Simulation summary

At the optB88-vdW//rev-vdW-DF2 level, splitting of CHCO* into co-products CH* and CO* on the (0001) face of ruthenium (remark: not checked against measurements) shows a reaction energy (each species adsorbed separately) of -0.99 eV.
At the optB88-vdW//rev-vdW-DF2 level, H abstraction from adsorbed 1,3-CHD by the Mo(111) surface to form cyclo[CH2CHCHCHCHCH]* and H* (chd: 1,3-cyclohexadiene) (remark: not checked against measurements) shows a reaction energy (each species adsorbed separately) of -0.21 eV.